First-principles data

Crystal & Case & Functional & Remark & ¹¹⁵In nuclear quadrupole coupling constant (C_Q) [MHz] \\
\hline
amorphous InGaZnO4 of low density (5.24 g/cm³) & In atom (bonded to 5 O at 2.07 to 2.20 Å), defect-free, quenched sample 7 & HSE06 on r²SCAN geometries & such values missed their lab check, which had only other elements; a learned potential made the glass & -91 \\